Within optB86b-vdW, the (010) surface of PbOF (P2/c) is found to have a surface energy γ of 0.34 J m⁻².
Within r²SCAN, NdCuAl (P-62m, hexagonal) is found to have a theoretical density of 6.36 g/cm3, an E_hull (compound itself excluded from the hull) of -13 meV atom⁻¹ and an electronic DOS g(E_F) of 0.67 per eV per atom.
Within SRH generation in a device model with HSE06 levels and capture coefficients, a 800 nm Ga14In22N36 layer (doping level 4E17/cm³) containing Ca impurities is found to have a dark current density (log10) of -15.0 A/cm².
Na3YBr6 (C2/m, monoclinic) was studied in r2SCAN+rVV10, where its E_form equals -1.93 eV per atom.
ZnGa2I4 (P2_1, monoclinic) was studied in r2SCAN+rVV10, where its magnetization M equals 0.00 Bohr magnetons per atom.
Within GGA-PBE, AcTc4Si2 (Cmmm, orthorhombic) is found to have a magnetization M of 0.00 Bohr magnetons per atom.
A (100)-oriented surface of GaAlS3 (C2/m, monoclinic) was studied in r2SCAN+rVV10, where its semilocal ionisation potential IP = E_vac − E_V equals 6.18 eV and its EA (semi-local DFT) equals 4.13 eV.
Si: the Si(001) surface with 1 F, 1 Ge and 1 H added, and 1 Si removed, structure 3d0ba6 was studied in PBEsol, where its E_rel (start = 0) equals -0.14 eV.